{"compound": "Ta3Ga2N", "space_group": "P4132", "system": "(110) surface", "method": "DFT-r2SCAN", "surface energy γ [J/m^2]": 1.88}
{"compound": "(101̄)-oriented Sc₃BiGe₆Te₁₂ surface", "space_group": "P1̄", "method": "DFT-r2SCAN", "surface energy γ [J/m^2]": 0.23}
{"compound": "(111̄)-oriented W₂BaO₆ surface", "space_group": "C2/m", "method": "r2SCAN+U", "surface energy γ [J/m^2]": 0.53}
{"compound": "TiWCo6", "space_group": "Fm-3m", "system": "(110) surface", "method": "DFT-r2SCAN", "surface energy γ [J/m^2]": 2.86}
{"compound": "(001)-oriented Zr₂CeN₄ surface", "space_group": "Pnma", "method": "DFT-r2SCAN", "surface energy γ [J/m^2]": 1.24}
{"compound": "(100)-oriented As₂Se₂S surface", "space_group": "C2/m", "method": "r2SCAN+rVV10", "surface energy γ [J/m^2]": 0.19}
{"compound": "(403̄)-oriented Ba₂Ca₃O₉ surface", "space_group": "C2", "method": "DFT-r2SCAN", "surface energy γ [J/m^2]": 0.58}
{"compound": "niobium dioxide chloride (NbO₂Cl)", "space_group": "P4/n", "system": "(110) surface", "method": "DFT-r2SCAN", "surface energy γ [J/m^2]": 0.17}
{"compound": "(100)-oriented Ac₂Ba₂GeSe₂S surface", "space_group": "Pmma", "method": "DFT-r2SCAN", "surface energy γ [J/m^2]": 0.43}
{"compound": "(101̄1)-oriented Al₂CaAs₂ surface", "space_group": "P6₃/mmc", "method": "r2SCAN+rVV10", "surface energy γ [J/m^2]": 1.04}
{"compound": "Ca3NTe", "space_group": "Pm-3m", "system": "(100) surface", "method": "DFT-r2SCAN", "surface energy γ [J/m^2]": 0.25}
{"compound": "Bi6VO12", "space_group": "R-3", "system": "(11-20) surface", "method": "DFT-r2SCAN", "remark": "perhaps lowered by a distortion", "surface energy γ [J/m^2]": 0.15}
{"compound": "(001)-oriented Ta₂Hf₅N₁₀ surface", "space_group": "C2/m", "method": "DFT-r2SCAN", "surface energy γ [J/m^2]": 1.31}
{"compound": "(310)-oriented W₂Si surface", "space_group": "P4₂/mnm", "method": "DFT-r2SCAN", "remark": "perhaps lowered by a distortion", "surface energy γ [J/m^2]": 2.36}
{"compound": "(001)-oriented Sc₂CuLiSe₄ surface", "space_group": "Pm", "method": "r2SCAN+rVV10", "surface energy γ [J/m^2]": 0.44}
{"compound": "(310)-oriented Rh₃SbTe₂ surface", "space_group": "Cmcm", "method": "r2SCAN+rVV10", "surface energy γ [J/m^2]": 0.92}